First-principles data

DFT-r2SCAN gives Rh diffusing by the vacancy mechanism in hexagonal Ta₂AlC (P6₃/mmc, no. 194) (substitutional on the Al site, paired with V_Al) a local magnetic moment on Rh in the transition state of 0 μ_B, a relaxation volume at the saddle point of 0.9 Å³, a d_min(Rh-Al) at the TS of 2.47 Å and a d_min(Rh-Ta) at the TS of 2.57 Å.